Calculated properties

r²SCAN predicts that S-site Se (SeS) in 2H-WS$_{2}$ (2H polytype, at the measured lattice, charge 0, atom: S with 3 W at 2.40 Å, 3.4 Å from the defect) has a ground-state Bader charge of S of -0.69 e and a S Bader charge variation ΔQ with respect to the perfect lattice of -0.01 e.
r2SCAN on r2SCAN+rVV10 geometries gives an S atom (bonded to C, and to 2 Ru of the surface) of intact adsorbed COS on Ru(0001)-p(2×2)-O (θ = 1/4, hcp sites) (surface coverage 0.99 nm⁻²) (remark: partly dissociated, with a bond stretched by over 18%; at best metastable, as a reacted form is lower) a ground-state Bader charge of S of -0.12 e, a S Bader charge (core-hole state, incl. hole charge) of -0.20 e and an extra electrons in the adsorbate's Bader volumes with the core hole relative to the ground state (overestimate of charge transfer) of 0.95.